BaSn5Te6 (barium tin telluride) (space group C2/m, no. 12) by sX-LDA => calculated band gap 0.7 eV
In4As3Sb (space group P1), Se substituting for Sb, 1 in 4 by hybrid DFT (HSE06) (remark: doubtful: it includes the strain energy of another functional's geometry) => substitution energy -0.3 eV
Co2Fe3Ni3 intermetallic (space group P4mm, no. 99) by hybrid DFT (HSE06) => density of states within about 0.4 eV of the Fermi level 0.299 states/eV per atom, spin polarisation near the Fermi level -29.79 %, largest spin moment on one atom 3.264 μB
ordered InP0.75Sb0.25 (space group R3m, no. 160) by hybrid DFT (HSE06) => calculated band gap 0.0 eV
Sr2Pb intermetallic (space group Pnma, no. 62), (001)-oriented surface, 15.1 Å thick layer by HISS+SOC (remark: doubtful: the gap is so narrow that the bands may be crossed or inverted) => calculated band gap 0.1 eV
FePt3Ga (space group C2/c), (100) surface, 8.7 Å film by DFT (r2SCAN) => net magnetic moment 0.8 μB per atom
IrRhZnSn intermetallic (space group F-43m, no. 216), (110)-oriented surface, 6.6 Å thick layer by r2SCAN+SOC => calculated band gap 0.0 eV
Zr4CoGa intermetallic (space group P4/mcc, no. 124), (101)-oriented surface, 4.1 Å thick layer by vdW-DF3-opt1 => density of states within about 0.2 eV of the Fermi level 1.308 states/eV per atom
SrCaCu2As2 (strontium calcium copper arsenide) (space group P-3m1, no. 164), substitutional Si on the As site (Si_As), 1 of 8 replaced by mBEEF (remark: doubtful: it includes the strain energy of another functional's geometry) => substitution energy 1.5 eV
Ba3Ru2NiO9 (barium ruthenium nickel oxide) (space group P-3m1, no. 164), substitutional Fe on the Ru site (Fe_Ru), 1 of 4 replaced by r2SCAN+rVV10 (remark: not the ground state) => net spin moment of the cell 16 μB, largest spin moment on one atom 2.707 μB
Au3Ag2Zn2 (space group C2/m), (001) surface, 18.9 Å film by DFT (r2SCAN) => surface energy 1.2 J/m²
Ag3AsSe4 (space group P-43m, no. 215) by r2SCAN-L => density of states within about 0.4 eV of the Fermi level 0.420 states/eV per atom
Mg4La2IrCu intermetallic (space group Amm2, no. 38), neutral Ir interstitial (Ir_i), periodic cell with 24 atoms by r2SCAN+D3(BJ) => density of states within about 0.4 eV of the Fermi level 0.529 states/eV per atom
Ta4Pt5Zn (space group P4/mmm) by vdW-DF2 => density of states within about 0.4 eV of the Fermi level 0.522 states/eV per atom
Ti7Sn4 (space group R-3m), (10-11) surface, 14.3 Å film by DFT (r2SCAN) => mean distance to the nearest neighbour 2.762 Å, distance between the film's outermost nuclei 12.91 Å, shortest distance between two atoms 2.701 Å
LiCoSO4F (space group P-1) by EV93 => largest spin moment on one atom 2.706 μB
orthorhombic antiperovskite Ba3GeO (100) surface, 15.1 Å thick layer by hybrid DFT (HSE06) => electron affinity 1.5 eV
InAl2GaAs2P2 (space group Pmm2, no. 25) by hybrid DFT (HSE06) => energy of mixing from InGa3As2P2 and InAl3As2P2 in the Pmm2 structure 0.231 meV/atom
TiCoAl2 intermetallic (space group P4/mmm, no. 123), neutral Al vacancy (V_Al), 32-atom cell, μi = μi(pure element) by MACE-MPA-0 (machine-learned potential) => formation energy 2.9 eV
ScAuGa (space group P31m), Ni substituting for Au (next to 6 Ga and 3 Sc), 1 in 9 by OFR2 (remark: doubtful: it includes the strain energy of another functional's geometry) => substitution energy 0.0 eV
CaRhGa3 intermetallic (space group I4mm, no. 107) by hybrid DFT (HSE06) => density of states within about 0.4 eV of the Fermi level 0.401 states/eV per atom
SnPt4Se10 (tin platinum selenide) (space group P-3m1, no. 164), neutral Pt interstitial (Pt_i), periodic cell with 45 atoms by rev-vdW-DF2 (remark: doubtful: the cells may differ in a second way, such as a distortion that only some of them made, so their differences needn't come from the stated change) => density of states within about 0.4 eV of the Fermi level 0.260 states/eV per atom
Sb3AsS6, substitutional Te on the S site (Te_S) (site 4 of 6) in a sheet, 1 of 18 replaced by DFT (PBEsol) => lattice constant a 3.782 Å, lattice constant b 9.993 Å, height between the outermost atoms 5.399 Å, mean distance from the doped site to its nearest neighbour 2.824 Å, change in area per atom 1.524 %
Ca3PbMo2O10 (space group Pmm2) by r2SCAN+rVV10 => onset of strong absorption (10 per μm) 3.095 eV, reflectance at 589 nm 13.87 %, refractive index at 589 nm 2.187, extinction coefficient at 589 nm 0.000, refractive index at 193 nm 2.029, extinction coefficient at 193 nm 0.878